Simulation summary

1. Cu2SiSe3 (Cc): ensemble Monte Carlo (on r2SCAN's valleys corrected by HSE06) drift velocity of electrons at 20 kV/cm 1.25 10⁷ cm/s
2. chalcopyrite CuBSe2: ensemble Monte Carlo (on r2SCAN's valleys corrected by HSE06) drift velocity of electrons at 20 kV/cm 0.989 10⁷ cm/s
3. AlMg2CuTe4 (I-42m): ensemble Monte Carlo (on r2SCAN's valleys corrected by HSE06) drift velocity of electrons at 20 kV/cm 0.952 10⁷ cm/s
4. SnBeAg2S4 (I-42m): ensemble Monte Carlo (on r2SCAN's valleys corrected by HSE06) drift velocity of electrons at 20 kV/cm 0.862 10⁷ cm/s
5. GaTlTe2 (I4/mcm): ensemble Monte Carlo (on r2SCAN's valleys corrected by HSE06) (remark: with couplings borrowed from higher states) drift velocity of electrons at 20 kV/cm 0.132 10⁷ cm/s